DFT results

compound	space group	system	theory	remark	result
orthorhombic scandium tungstate	-	neutral W vacancy (VW), W-rich growth conditions, 4c site at fractional coordinates (0, 0.98, 0.25)	r²SCAN	-	unrelaxed defect formation energy 19.17 eV; change in total magnetic moment 2 μ_B
LaFeN₃	P-1	neutral Fe vacancy (VFe), Fe-rich conditions	r²SCAN	-	unrelaxed defect formation energy 2.41 eV; change in total magnetic moment 0.2 μ_B
Ga₄SnO₈	C2/m	neutral O vacancy (VO), 4i, frac. coords. 0.1 0 0.68, μ_O at the O-rich limit	r²SCAN	-	unrelaxed defect formation energy 5.11 eV; change in total magnetic moment 0.0 μ_B
CaZn₇O₈	P3m1	neutral O vacancy (VO), Wyck. 3d, frac. coords [0.82, 0.18, 0.87], O-rich regime	r²SCAN	-	unrelaxed defect formation energy 4.66 eV; change in total magnetic moment 0.0 μ_B
TiSnO4	I41md	neutral O vacancy, site 8b at 0 0.19 0.76, O-rich	r²SCAN	-	unrelaxed defect formation energy 5.00 eV; change in total magnetic moment 0.0 μ_B
KZn4P3	R-3m	neutral K vacancy, K-rich	r²SCAN	-	unrelaxed defect formation energy 1.96 eV
Ti3WN4	Pm-3m	neutral W vacancy, W-rich	r²SCAN	Another defect let the crystal relax to a form that is 10 meV per atom lower, so the crystal may be unstable, though in a metal so small a gain may come from the sampling of k-points	unrelaxed defect formation energy -1.03 eV; change in total magnetic moment 0.0 μ_B
BaAg₂	P6/mmm	neutral Ag vacancy (VAg), Ag-rich conditions	r²SCAN	-	unrelaxed defect formation energy 0.66 eV; change in total magnetic moment 0.0 μ_B
Ca₁₁Al₁₄O₃₂	C2	neutral O vacancy (VO), O-rich growth conditions, 4c site at fractional coordinates (0.22, 0.3, 0.63)	r²SCAN	-	unrelaxed defect formation energy 6.16 eV; change in total magnetic moment 0.0 μ_B
Rb₂KHoF₆	P2₁/c	neutral Rb vacancy (VRb), Rb-rich conditions	r²SCAN	-	unrelaxed defect formation energy 7.57 eV
AgCuF₃	P-1	neutral Cu vacancy (VCu), 1e site (0.5, 0.5, 0), under Cu-rich conditions	r²SCAN	-	unrelaxed defect formation energy 4.89 eV; change in total magnetic moment 1 μ_B
Na3SbSe3	P213	neutral Sb vacancy, Sb-rich	r2SCAN+rVV10	-	unrelaxed defect formation energy 3.78 eV; change in total magnetic moment 1 μ_B
PdSe2	C2/c	neutral Pd vacancy, Pd-rich	r²SCAN	-	unrelaxed defect formation energy 2.19 eV; change in total magnetic moment 0.0 μ_B
LaY3O6	C2	neutral Y vacancy, site 4c at 0.25 0.03 0.53, Y-rich	r²SCAN	-	unrelaxed defect formation energy 15.59 eV; change in total magnetic moment 1 μ_B
CuPS₃	P4₂/mnm	neutral P vacancy (VP), P-rich conditions	r²SCAN	-	unrelaxed defect formation energy 5.05 eV; change in total magnetic moment 0.9 μ_B
alpha-copper indium diselenide	-	neutral Cu vacancy (VCu), Cu-rich conditions	r²SCAN	-	unrelaxed defect formation energy 0.56 eV; change in total magnetic moment 0.0 μ_B
LiMnSc₄S₈	Cm	neutral Li vacancy (VLi), Li-rich conditions	r²SCAN	-	unrelaxed defect formation energy 3.37 eV; change in total magnetic moment -1 μ_B
CaCuSeF	P4/nmm	neutral Cu vacancy (VCu), Cu-rich conditions	r²SCAN	-	unrelaxed defect formation energy 0.17 eV
Y₁₀NiAl₃	P6₃/mmc	neutral Al vacancy (VAl), Al-rich conditions	r²SCAN	-	unrelaxed defect formation energy 2.27 eV; change in total magnetic moment -1.5 μ_B
Ag3BiSe4	C2/m	neutral Se vacancy, site 4h at 0 0.24 0.5, Se-rich	r²SCAN	-	unrelaxed defect formation energy 1.24 eV; change in total magnetic moment 0.0 μ_B
Ca3Ir4Si4	I-43m	neutral Ir vacancy, Ir-rich	r²SCAN	-	unrelaxed defect formation energy 3.04 eV; change in total magnetic moment 0.0 μ_B
Sr₃Si₂As₄	C2/c	neutral Sr vacancy (VSr), 4e site (0, 0.81, 0.25), under Sr-rich conditions	r2SCAN+rVV10	-	unrelaxed defect formation energy 5.47 eV
Na2ZrSe3	C2/m	neutral Na vacancy, site 2a at 0 0 0, Na-rich	r²SCAN	-	unrelaxed defect formation energy 3.26 eV
siegenite (Ni₂CoS₄)	-	neutral S vacancy (VS), S-rich conditions	r²SCAN	-	unrelaxed defect formation energy 2.33 eV; change in total magnetic moment -0.4 μ_B